{"formula": "L12 CdPt3", "xc": "PET-MAD-S 1.6 (machine-learned potential)", "shear modulus (Hill average) [GPa]": 51.55, "Young's modulus (Hill average) [GPa]": 141.2, "elastic constant C11 [GPa]": 225.2, "elastic constant C12 [GPa]": 157.9, "elastic constant C44 [GPa]": 68.60, "Poisson's ratio (Hill average)": 0.369}
{"formula": "NiPd2Sn", "sg": "Pmmn, orthorhombic", "xc": "SevenNet-0 (machine-learned potential)", "shear modulus (Hill average) [GPa]": 26.01, "Young's modulus (Hill average) [GPa]": 74.07}
{"formula": "Cd2STe", "sg": "P3m1, trigonal", "xc": "DFT (PBEsol)", "shear modulus (Hill average) [GPa]": 13.93, "Young's modulus (Hill average) [GPa]": 38.17, "elastic constant C11 [GPa]": 67.98, "elastic constant C12 [GPa]": 41.77, "elastic constant C13 [GPa]": 35.25, "elastic constant C33 [GPa]": 81.24}
{"formula": "rhombohedral KNbO3", "sg": "R3m", "xc": "DFT (r2SCAN)", "shear modulus (Hill average) [GPa]": 43.20, "Young's modulus (Hill average) [GPa]": 116.2, "Poisson's ratio (Hill average)": 0.345, "longitudinal speed of sound in a polycrystal [km/s]": 6.299, "transverse speed of sound in a polycrystal [km/s]": 3.067, "elastic Debye temperature [K]": 436.1}
{"formula": "GeSiTiW", "sg": "Pmm2, orthorhombic", "xc": "PET-OMAD-S (machine-learned potential)", "shear modulus (Hill average) [GPa]": 67.13, "Young's modulus (Hill average) [GPa]": 178.2, "Poisson's ratio (Hill average)": 0.327, "longitudinal speed of sound in a polycrystal [km/s]": 5.302, "transverse speed of sound in a polycrystal [km/s]": 2.687, "elastic Debye temperature [K]": 364.9}
{"formula": "GePbSi10", "sg": "Cm, monoclinic", "xc": "PET-OMat-S (machine-learned potential)", "shear modulus (Hill average) [GPa]": 48.01, "Young's modulus (Hill average) [GPa]": 118.8, "Poisson's ratio (Hill average)": 0.237, "longitudinal speed of sound in a polycrystal [km/s]": 6.293, "transverse speed of sound in a polycrystal [km/s]": 3.693, "elastic Debye temperature [K]": 434.7}
{"formula": "Ru3SeTe5", "sg": "Cm, monoclinic", "xc": "PET-OMat-S (machine-learned potential)", "shear modulus (Hill average) [GPa]": 45.38, "Young's modulus (Hill average) [GPa]": 116.7, "Poisson's ratio (Hill average)": 0.286, "longitudinal speed of sound in a polycrystal [km/s]": 4.339, "transverse speed of sound in a polycrystal [km/s]": 2.374, "elastic Debye temperature [K]": 275.6}
{"formula": "ZnSiO3", "sg": "Cm", "xc": "MACE-MPA-0 (machine-learned potential)", "shear modulus (Hill average) [GPa]": 45.41, "Young's modulus (Hill average) [GPa]": 117.9, "Poisson's ratio (Hill average)": 0.298, "longitudinal speed of sound in a polycrystal [km/s]": 5.932, "transverse speed of sound in a polycrystal [km/s]": 3.180, "elastic Debye temperature [K]": 483.4}